With PBEsol ΔSCF on r2SCAN geometries, we obtain for Al on Zr's site next to interstitial F in monoclinic ZrO2 (P21/c) (charge -2, on the O site with 3 Zr at 2.05 to 2.16 Å, atom: Al with 5 O at 1.83 to 2.14 Å, part of the defect) (remark: such values missed their lab check, which had only other elements) a core-level Al 2p binding-energy shift (relative to Al on Zr's site at charge -1) of -0.16 eV.